compound	case	method	r_Mn–C (bond cleaved in the reaction) [Å]	Mn–C Mayer BO (bond cleaved in the reaction)	r_Al–Cl (bond cleaved in the reaction) [Å]	Al–Cl Mayer BO (bond cleaved in the reaction)	Mn–Cl separation for the bond created by the reaction [Å]	MBO(Mn–Cl) for the bond formed during the reaction
an intermediate of the gas-phase ligand exchange MnCp2 + AlCl3 → MnCpCl + AlCpCl2	sextet, with both the old and the new bonds	ωB97X-D3(BJ)	2.51	0.42	2.19	0.81	2.50	0.44